Simulation summary

## trimethylsilylated α-cristobalite SiO2(101) (2.4 OSiMe3/nm², 2.4 OH/nm²), surface Si atom (bonded to O and 2 C, and to Cl of the adsorbate; 1.4 Å below the adsorbate-free surface's top heavy atom) beside reacted BCl3 (split into CH3BCl2 (with CH3 from the slab, with no bond to the surface) and Cl (on Si)), coverage 0.61 × 10¹⁴ cm⁻²
r2SCAN on r2SCAN+rVV10 geometries results
remark: one of several forms of this termination; other products may be lower
Bader effective charge of silicon in the ground state: 2.92 e
Si Bader charge (core-hole state, incl. hole charge): 2.26 e

## silicon-doped ZrO2 in the polar Pca2_1 phase, Si on 6.25% of cation sites, ε = -1% (biaxial), (111) film, Zr30Si2O64 SQS supercell, uniform P reversal, spacer and polar layers trading places
r2SCAN+rVV10 results
mean anion travel with respect to the cation sublattice: 0.436 Å
anion effective charge Z_eff averaged over its displacement: -1.95 e

## GaAs(110), with one OH on each top Ga and one H on each top As, etch step *Ga + *OH + HF(g) → *Ga-F + H2O(g) (HF turning OH into H2O), 1.35 nm² cell
rev-vdW-DF2//r2SCAN+rVV10 results
remark: not checked against measurements; the surface is metastable, as it has a lower form
ΔE_ads before reaction (negative if bound): -0.84 eV
reaction energy at infinite separation of both reactants and products: -0.38 eV
energy change from the separated reactants to the products as adsorbed, desorption not included: -0.84 eV
energy change on desorption of the gaseous product: 0.46 eV

## aqueous-phase F⁻-induced Si–O cleavage of the borosilicate glass model SiF3–OB(OH)2, 3 additional explicit H₂O, etchant at 1 mol L⁻¹, associative reaction path
DLPNO-CCSD(T)/CBS//B3LYP-D4 plus ωB97M-V/SMD solvation results
remark: this method missed its lab check
relative Gibbs energy of the pre-reactive complex (25 °C, separated reactants as zero): 15.0 kJ/mol
Gibbs free energy at 25 °C of adduct intermediate Int1 referenced to the infinitely separated reactants: -35.4 kJ/mol
Gibbs free energy change ΔG on going from the separated reactants to the second TS (Si–O bond formation) at 25 °C: -16.0 kJ/mol
free energy of intermediate 2 (an adduct) with respect to the isolated reactants at 25 °C: -26.3 kJ/mol
Gibbs free energy change at 25 °C from the separated reactants to the third transition state (3 H transfers): 15.8 kJ/mol
G_rel of the 3rd intermediate (adduct, T = 25 °C, zero at isolated reactants): -14.7 kJ/mol

## TiCl4 adsorbed on bare MgO(100), coverage 0.71 per nm², intact
r2SCAN+rVV10 results
remark: a bond of the surface opens
total Bader charge summed over the adsorbate atoms, net of nuclear charge: -0.54 e
vacuum energy level shift on adsorption: 1.04 eV

## orthorhombic (oIII, Pca2_1) Hf0.75Zr0.25O2 with 6.25% of its oxygen sites left vacant without charge compensation, zero stress, one Hf24Zr8O60 special quasirandom structure (SQS)
r2SCAN+rVV10 results
ECN(Hf): 6.5
average bond length of Hf: 2.128 Å
ECN(Zr): 5.7
average bond length of Zr: 2.139 Å
ECN(O): 3.4
average bond length of O: 2.129 Å

## a-InGaZnO (In:Ga:Zn = 5:1:6), O atom (bonded to 1 In and 3 Zn; 3.82 Å from the defect) at an O vacancy holding one H (charge +1; as H on metal; the missing O was bonded to 4 In; nearest metals In at 1.9 Å, In at 2.3 Å, In at 2.3 Å, In at 2.4 Å and In at 3.8 Å)
HSE06 on r2SCAN geometries results
remark: such values missed their lab check; a learned potential made the glass
C_Q (e²qQ/h) of ¹⁷O: -2.20 MHz

## clean Cu(111) surface, Ge atom (in C3H9GeO3; bonded to 3 O, and to Cu of the surface) of reacted Ge(OMe)4 (split into C3H9GeO3 (on Cu) and CH3O (on Cu)), coverage 1.14 × 10¹⁴ cm⁻²
r2SCAN ΔSCF on r2SCAN+rVV10 geometries results
remark: its lab check passed, but had no case like this; a 3p hole stands in for the 3d one; other products may be lower
Ge 3d5/2 core-level binding energy relative to EF (calibrated against one experimental peak): 30.20 eV

## reaction NbCp(CO)4(g) + 2 SiH4(g) → NbSi2(s) + 5/3 CH3CCH(g) + 4 CO(g) + 19/6 H2(g)
r2SCAN+rVV10//rev-vdW-DF2 results
remark: this method missed its lab check, putting depositions too far uphill
electronic reaction energy ΔEr: 4.34 eV
Gibbs reaction energy at 200 °C, all gases at 1 bar each: 0.17 eV
Gibbs reaction energy at 300 °C, all gases at 1 bar each: -0.64 eV
Gibbs reaction energy at 400 °C, all gases at 1 bar each: -1.45 eV

## cleavage of the Ga–P bond by aqueous HF2⁻ in the Ga(OH)2(H2O)-PH2 cluster model of GaP, 3 additional explicit waters, etchant concentration 1 mol/L, via initial coordination of the entering group to the metal
PBE0-D3(BJ)/SMD//B3LYP-D4 results
remark: this method missed its lab check; the change with temperature is unreliable; the metal has fewer neighbors than in many solids, so may react far more easily than its film; the metal may hold too few waters; ωB97M-V's barriers on metals are below measured ones
log10 k (Eyring, per bond, k in s⁻¹, 80 °C, 1 M etchant): 2.8

## Si-I, Al_{i} migration, path: the lowest for long-range travel, charge +1
HSE06 results
E_mig: 1.24 eV

## zinc-blende AlAs, Be substituting for Al, q = -1, n_def = 1 × 10²⁰ cm⁻³, no scattering by free carriers
HSE06 (partly with r2SCAN force constants) + T-matrix and Boltzmann transport results
remark: the same calculation in r2SCAN missed its lab check on dopants that give free carriers; the defect's scattering is probably a little low
⟨τph-def⁻¹⟩ at 0.5 THz (IFC perturbation only): 0.00039 ns⁻¹
⟨τph-def⁻¹⟩ at 1 THz (IFC perturbation only): 0.011 ns⁻¹
⟨τph-def⁻¹⟩ at 1.5 THz (IFC perturbation only): 0.094 ns⁻¹
⟨τph-def⁻¹⟩ at 2 THz (IFC perturbation only): 0.45 ns⁻¹
⟨τph-def⁻¹⟩ at 3 THz (IFC perturbation only): 7.5 ns⁻¹
⟨τph-def⁻¹⟩ at 4 THz (IFC perturbation only): 4.3 ns⁻¹